| Compound | Symmetry | System | Method | ¹⁴N isotropic hyperfine coupling constant [MHz] | Dipolar hyperfine coupling T of ¹⁴N (A∥ = A_iso + 2T) [MHz] | ¹⁴N NQCC [MHz] | η_EFG | net unpaired spin inside the atomic Voronoi polyhedron [electrons] | l = 0 projected spin population in the atom's PAW sphere [electrons] |
|---|---|---|---|---|---|---|---|---|---|
| wurtzite AlN | P63mc | Os on Al's site, charge +3, spin 1, about C3v symmetry, nucleus: N with 1 Os at 1.86 Å and 3 Al at 2.00 to 2.03 Å, 1.86 Å from the atom with the most spin, mean of 3 alike | HSE06 | 0.39 | -2.41 | 1.75 | 0.32 | 0.140 | 0.002 |